Simulation summary

Hf2TiCrN4 (space group Pmm2) (-0.8% biaxial strain in the (100) plane) was studied in HSE06, where its total magnetic moment per atom equals 0.4 μB/atom.